DFT results

## CH$_{3}$O adsorbed on F-precovered Mo(110) with 7.1 F atoms per nm², 1.12 nm² cell
r2SCAN+rVV10//rev-vdW-DF2 results
remark: the same calculation in rev-vdW-DF2 missed its lab check on clean surfaces
formation energy referenced to gas-phase CH$_{4}$, H$_{2}$O and H$_{2}$: -0.51 eV
change in E$_{ads}$ with respect to the pristine surface (positive = less strongly bound): 0.06 eV

## N(CH$_{3}$)$_{2}$ adsorbed on the N-terminated (10$\bar{1}$1) surface of ε-TaN
rev-vdW-DF2 results
remark: this method missed its lab check
formation energy referenced to gas-phase CH$_{4}$, NH$_{3}$ and H$_{2}$: 0.05 eV

## CH2CH2CH2C adsorbed on Ir(211)
optB88-vdW//rev-vdW-DF2 results
remark: the same calculation in rev-vdW-DF2 missed its lab check
formation energy w.r.t. CH$_{4}$(g) + H$_{2}$(g): 2.02 eV

## F_O defect in a-In-Ga-Zn-O with a cation ratio of In:Ga:Zn = 1:3:6, mean over sites, Fermi level at the conduction band minimum, against ½F2 and ½O2
HSE06 (relaxed in HSE06) results
remark: a learned potential made the glass; not checked against measurements
E$_{f}$ (q = +1): -0.47 eV

## an O vacancy holding two H in amorphous In-Ga oxide (In:Ga = 2:1), mean over sites, Fermi level at the conduction band minimum, against ½O2 and ½H2
HISS results
remark: a learned potential made the glass; not checked against measurements
E$_{f}$ (q = +2): 3.24 eV
E$_{f}$ (q = 0): 4.21 eV

## F_O defect in a-In-Ga-Zn-O with a cation ratio of In:Ga:Zn = 4:2:3, at an O site originally bonded to Ga at 1.89 Å, Ga at 1.92 Å, In at 2.29 Å, In at 2.30 Å, Fermi level at the conduction band minimum, against ½F2 and ½O2
HSE06 (relaxed in HSE06) results
remark: a learned potential made the glass; not checked against measurements; one site in one model
E$_{f}$ (q = +1): -0.81 eV
E$_{f}$ (q = -1): 1.25 eV

## CH2C(CH2)N adsorbed on Si-terminated CoSi2(111)
optB88-vdW//rev-vdW-DF2 results
remark: the same calculation in rev-vdW-DF2 missed its lab check
formation energy referenced to gas-phase CH$_{4}$, NH$_{3}$ and H$_{2}$: 2.90 eV

## Al(CH3)Cp adsorbed on Al/Co-terminated CoAl(110)
r2SCAN+rVV10//rev-vdW-DF2 results
remark: the same calculation in rev-vdW-DF2 missed its lab check; the slab's lower magnetic state isn't used
formation energy E$_{f}$ with respect to solid aluminum and gaseous CH$_{4}$ and H$_{2}$: 3.94 eV